Computed values

* PbSe2 in Pnnm, neutral Se vacancy, 24-atom cell: HSE06 hybrid DFT computed widest gap near the Fermi level 1.109 eV, computed gap between filled and empty levels 1.109 eV
* tetragonal LaRhPdP2 in #129: r2SCAN meta-GGA formation energy -1.21 eV/atom
* tetragonal W2Ir9Pt in #123, neutral Ir-on-Pt antisite defect, pure-element reservoirs, 48-atom supercell: PET-MAD-S 1.6 (machine-learned potential) formation energy 0.18 eV
* rhombohedral CaHgBr2 in #166: HSE06 hybrid DFT volume 46.8 Å³/atom
* tetragonal Zr3Pd5 in #123: r2SCAN meta-GGA density of states within about 0.4 eV of the Fermi level 0.550 states/eV per atom
* monoclinic MgHg2Te3 in #9, substitutional Br impurity at the Te site (site 1 of 3), substituted fraction x = 1/18: HSE06 hybrid DFT (remark: doubtful: it includes the strain energy of another functional's geometry) substitution energy 0.22 eV
* tetragonal TiPd12Sn3 in #123: optB88-vdW density of states within about 0.4 eV of the Fermi level 0.327 states/eV per atom
* famatinite Cu3SbS4, substitutional Ta impurity at the Sb site, substituted fraction x = 1/4: DFT (PBEsol) density of states within about 0.4 eV of the Fermi level 0.298 states/eV per atom
* monoclinic CaGaI3(110) surface in #12, 19.4 Å thin film: DFT-LDA (remark: doubtful: it includes the strain energy of another functional's geometry) surface energy 0.25 J/m2
* orthorhombic ordered Zr0.4Ti0.6N(010) surface in #71, 6.6 Å thin film: DFT (PBEsol) (remark: doubtful) density of states within about 0.2 eV of the Fermi level 0.460 states/eV per atom
* Co3Pd2Ni5 in Cm: r2SCAN meta-GGA lattice constant a 9.153 Å, lattice constant b 2.576 Å, lattice constant c 9.810 Å
* Heusler VNi2Al, substitutional Co impurity at the Ni site, substituted fraction x = 1/16: r2SCAN meta-GGA density of states within about 0.4 eV of the Fermi level 0.890 states/eV per atom, spin polarisation near the Fermi level -0.58 %, largest spin moment on one atom 1.430 μB
* stannite Cu2ZnGeTe4, substitutional Zr impurity at the Zn site, substituted fraction x = 1/4: DFT (PBEsol) (remark: doubtful) net spin moment of the cell 0.485 μB, largest spin moment on one atom 0.166 μB
* CeTeCl, (001)-oriented film, thickness ≈ 8 Å: DFT (PBEsol) work function 4.75 eV
* tetragonal YAlO2S in #99: DFT-LDA (remark: doubtful: it includes the strain energy of another functional's geometry) formation energy -3.10 eV/atom
* orthorhombic ordered Mg0.5Zn0.5Se(100) surface in #31, 4.1 Å thin film: HSEsol computed band gap 3.73 eV